{"formula": "KNb3O8", "sg": "P21/c", "xc": "r2SCAN, quasi-harmonic to first order", "mean linear thermal expansion at 300 K by r2SCAN [10⁻⁶/K]": 9.2, "mean linear thermal expansion from 300 to 1000 K by r2SCAN [10⁻⁶/K]": 10.1, "mean Grüneisen parameter at 300 K by r2SCAN": 0.83, "thermal pressure coefficient at 300 K by r2SCAN [MPa/K]": 1.97}
{"formula": "CaBi4O9", "sg": "Cmc21", "case": "temperature: 300", "xc": "DFT (r2SCAN)", "lattice thermal conductivity in its best direction at 300 K by the Boltzmann equation in r2SCAN [W/(m K)]": 2.59, "mean lattice thermal conductivity with one isotope of each element at 300 K by the Boltzmann equation in r2SCAN [W/(m K)]": 1.93, "share of the heat-carrying phonons' scattering that is by four-phonon collisions at 300 K by the Boltzmann equation in r2SCAN [%]": 12.1, "free path beyond which half of the heat is carried at 300 K by the Boltzmann equation in r2SCAN [nm]": 9.5, "lattice thermal conductivity along a at 300 K by the Boltzmann equation in r2SCAN [W/(m K)]": 1.17, "lattice thermal conductivity along b at 300 K by the Boltzmann equation in r2SCAN [W/(m K)]": 2.03}
{"formula": "CaIr2P2", "sg": "P3221", "case": "temperature: 600, bands: hse06, doping: 19", "xc": "Boltzmann transport in two models of scattering (r2SCAN's bands fitted to HSE06's, with spin-orbit coupling)", "two-signed Seebeck coefficient at 600 K [μV/K]": 60}
{"formula": "AgInSnSe4", "sg": "I-4", "xc": "DD-r2SCANH with spin-orbit coupling", "calculated band gap [eV]": 1.67, "experimental value": "AgInSnSe4 (tetragonal): band gap = 0.94 eV"}